Task: estimate the r2SCAN result for ThCu4Au (space group F-43m).
Answer: reflectance (450 nm) 56 %, reflectance (550 nm) 63 %, reflectance (633 nm) 58 % and reflectance (650 nm) 57 %

Q: What does r2SCAN give for Ca2TaPt4Ge3 (space group P-4m2)?
A: The reflectance (450 nm) is 50 %, the reflectance (550 nm) is 46 %, the reflectance (633 nm) is 45 % and the reflectance (650 nm) is 46 %.